crystal, space group, lab value, theory, remark, enthalpy of formation [eV atom⁻¹]
tetragonal AgAlCuTi, "P4mm, No. 99", -, MACE-MPA-0 (machine-learned potential), -, -0.18
WNbCSi, P3m1, -, PBE, -, -0.15
ZrTaSi2, P4/mmm, -, PBEsol, -, -0.40
tetragonal C₂TiV, "P-4m2, No. 115", -, PET-MAD-S 1.6 (machine-learned potential), -, -0.24
Ni2B, I4/mcm, "formation enthalpy -63.8 kJ/mol, or -0.22 eV/atom (tetragonal, 298 K)", revPBE, doubtful: it includes the strain energy of another functional's geometry, -0.29
MgAl2Se4, Fd-3m, -, PBEsol, -, -0.96
orthorhombic O₈Sn₃W, "Immm, No. 71", -, LAK, doubtful: it includes the strain energy of another functional's geometry, -1.97
trigonal Al₂Si₂Sr, "P-3m1, No. 164", -, PBEsol, -, -0.31
Hf2TaC2N, P-3m1, -, r2SCAN, -, -1.33
cubic HfInRh₂, "Fm-3m, No. 225", -, PET-OMAD-S (machine-learned potential), -, -0.76
hexagonal Mo₃N₄Ta, "P-6m2, No. 187", -, r2SCAN, -, -0.70
Hf2CSn MAX phase, P63/mmc, -, PW91, -, -0.80